DFT results

We ran PBEsol on monoclinic Sr3CaZr4N8 (C2/m, No. 12) (remark: doubtful: the cell and its end members may not have kept one structure) and found that its enthalpy of mixing ΔH_mix from the Imma end members CaZrN2 and SrZrN2 is 32.98 meV atom⁻¹.